Compound & Theory & Remark & Result \\
\hline
single Sr atom on freestanding 1H-WS₂ monolayer with one S vacancy in the top S layer & r2SCAN+rVV10 & not checked against measurements; assumes that the spin changes freely & energy barrier for penetration through the sheet from above, measured from the landing site 10.35 eV; permeation barrier through the sheet from the lower side, relative to the adsorption site where the atom lands 8.80 eV \\
one Pd atom on free-standing monolayer 1T-PtSe2 with one Se vacancy in the upper face & rev-vdW-DF2 on r2SCAN+rVV10 geometries & not checked against measurements & energy barrier for penetration through the sheet from above, measured from the landing site 3.00 eV; permeation barrier through the sheet from the lower side, relative to the adsorption site where the atom lands 1.37 eV \\
isolated Rh atom on defective free-standing ML GaSe (one V_Se, upper face) & HSE06+rVV10 on r2SCAN+rVV10 geometries & not checked against measurements; from below, a trap on the path costs more to leave; leaving the opening costs more & energy barrier for penetration through the sheet from above, measured from the landing site 2.08 eV; permeation barrier through the sheet from the lower side, relative to the adsorption site where the atom lands 0.06 eV \\
one Ir atom on free-standing pristine monolayer 1H-MoS2 & HSE06+rVV10 on r2SCAN+rVV10 geometries & not checked against measurements & penetration barrier through the sheet from the landing site 2.74 eV \\
single Rh atom on freestanding 1H-WS₂ monolayer with two adjacent S vacancies in the top S layer & HSE06+rVV10 on r2SCAN+rVV10 geometries & not checked against measurements & energy barrier for penetration through the sheet from above, measured from the landing site 3.95 eV; permeation barrier through the sheet from the lower side, relative to the adsorption site where the atom lands 1.88 eV \\
single Rh atom on suspended single-layer 1T-HfSe₂ with one V_Se in the top face & HSE06+rVV10 on r2SCAN+rVV10 geometries & not checked against measurements; may not be converged; leaving the opening costs more & energy barrier for penetration through the sheet from above, measured from the landing site 0.60 eV; permeation barrier through the sheet from the lower side, relative to the adsorption site where the atom lands 0.85 eV \\
single Zr atom on freestanding pristine monolayer TaS₂ in the 1H phase & r2SCAN+rVV10 on rev-vdW-DF2 geometries & not checked against measurements; noisy, as this method makes the sheet falsely magnetic & penetration barrier through the sheet from the landing site 4.20 eV \\
single Sn atom on freestanding 1H-WS₂ monolayer with one S vacancy in the top S layer & RPBE on r2SCAN+rVV10 geometries & not checked against measurements; assumes that the spin changes freely & energy barrier for penetration through the sheet from above, measured from the landing site 8.12 eV; permeation barrier through the sheet from the lower side, relative to the adsorption site where the atom lands 6.45 eV \\
one Co atom on free-standing monolayer 1H-WSe2 with two neighbouring empty Se columns & RPBE on r2SCAN+rVV10 geometries & not checked against measurements; assumes that the spin changes freely; leaving the opening costs more & penetration barrier through the sheet from the landing site 0.76 eV \\
single Hf atom on freestanding pristine monolayer 1T-HfSe₂ & rev-vdW-DF2 on r2SCAN+rVV10 geometries & not checked against measurements; assumes that the spin changes freely & penetration barrier through the sheet from the landing site 1.49 eV \\
one W atom on free-standing pristine monolayer 1H-MoS₂, at 2% biaxial tension & HSE06+rVV10 on r2SCAN+rVV10 geometries & not checked against measurements & penetration barrier through the sheet from the landing site 1.92 eV \\
one Ru atom on free-standing pristine monolayer h-BN, at 6% biaxial tension & r2SCAN+rVV10 & not checked against measurements & penetration barrier through the sheet from the landing site 3.16 eV \\
single Sc atom on freestanding 1H-NbS₂ monolayer with one S vacancy in the top S layer & RPBE on rev-vdW-DF2 geometries & not checked against measurements & energy barrier for penetration through the sheet from above, measured from the landing site 2.52 eV; permeation barrier through the sheet from the lower side, relative to the adsorption site where the atom lands 2.52 eV \\
one Mg atom on free-standing graphene with a six-atom hole (one ring) whose 6 rim atoms each carry one H & rev-vdW-DF2 on r2SCAN+rVV10 geometries & not checked against measurements & penetration barrier through the sheet from the landing site 2.26 eV \\
one Au atom on free-standing monolayer 1H-WSe2 with two Se vacancies, one in each face and as close as they can be & r2SCAN+rVV10 & not checked against measurements & penetration barrier through the sheet from the landing site 2.31 eV \\
isolated Ni atom on defective free-standing ML InSe (one V_Se, upper face) & HSE06+rVV10 on r2SCAN+rVV10 geometries & not checked against measurements; from below, a trap on the path costs more to leave & energy barrier for penetration through the sheet from above, measured from the landing site 0.87 eV; permeation barrier through the sheet from the lower side, relative to the adsorption site where the atom lands 0.50 eV \\
single Ir atom on suspended single-layer 1T-HfS₂ with one V_S in the top face & HSE06+rVV10 on r2SCAN+rVV10 geometries & not checked against measurements & energy barrier for penetration through the sheet from above, measured from the landing site 1.72 eV; permeation barrier through the sheet from the lower side, relative to the adsorption site where the atom lands 1.69 eV \\
one Cu atom on free-standing monolayer 1T-ZrS2 with one S vacancy in the upper face & rev-vdW-DF2 on r2SCAN+rVV10 geometries & not checked against measurements & energy barrier for penetration through the sheet from above, measured from the landing site 1.34 eV; permeation barrier through the sheet from the lower side, relative to the adsorption site where the atom lands 1.10 eV \\
lone K atom on a substrate-free pristine GaSe single layer & rev-vdW-DF2 on r2SCAN+rVV10 geometries & not checked against measurements & penetration barrier through the sheet from the landing site 2.85 eV \\
single Pt atom on suspended single-layer 1T-HfS₂ with one V_S in the top face & rev-vdW-DF2 on r2SCAN+rVV10 geometries & not checked against measurements & energy barrier for penetration through the sheet from above, measured from the landing site 2.89 eV; permeation barrier through the sheet from the lower side, relative to the adsorption site where the atom lands 0.80 eV \\
one Fe atom on free-standing monolayer 1H-MoS₂ with O substituting both S atoms of one column & RPBE on r2SCAN+rVV10 geometries & not checked against measurements & penetration barrier through the sheet from the landing site 3.16 eV \\
single Nb atom on free-standing ML h-BN with an B-rich 5-7 tilt grain boundary (B-B bonds, misorientation 21.8°) & HSE06+rVV10 on r2SCAN+rVV10 geometries & not checked against measurements; assumes that the spin changes freely & energy barrier for penetration through the sheet from above, measured from the landing site 2.77 eV; permeation barrier through the sheet from the lower side, relative to the adsorption site where the atom lands 2.80 eV \\
lone Cs atom on a substrate-free h-BN monolayer having a single vacancy at an B site & r2SCAN+rVV10 & not checked against measurements & penetration barrier through the sheet from the landing site 8.10 eV \\
one Ti atom on free-standing graphene with a six-atom hole (one ring) whose 6 rim atoms each carry one H & r2SCAN+rVV10 & not checked against measurements & penetration barrier through the sheet from the landing site 1.04 eV \\